Calculations on Sm₂PdP₂ [P6₃/mmc] with DFT-r2SCAN yield a density of 7.19 g/cm³, an energy above competing phases of 0 meV/atom and a states at Fermi level of 0.32 per eV per atom.
Calculations on TaNi₆In [P4/mmm] with DFT-r2SCAN yield a density of 10.97 g/cm³, an energy above competing phases of -13 meV/atom, a cohesive energy of 5.02 eV/atom and a states at Fermi level of 0.13 per eV per atom.
With r2SCAN+rVV10, we obtain for chalcopyrite lithium gallium telluride [I-42d] a density of 4.65 g/cm³, an energy above competing phases of -20 meV/atom and a cohesive energy of 3.12 eV/atom.
Calculations on dimolybdenum carbide [P-31m] with DFT-r2SCAN yield a density of 9.07 g/cm³, an energy above competing phases of 19 meV/atom, a cohesive energy of 6.40 eV/atom and a states at Fermi level of 0.64 per eV per atom. In the lab, Mo2C (hexagonal close-packed L'3, P63/mmc) shows a density of 9.18 g/cm³ (293 K, experimental). In the lab, Mo2C (β, hexagonal, P63/mmc) shows a cohesive energy of 7.18 eV per atom (atomization energy from thermochemical data at 298 K).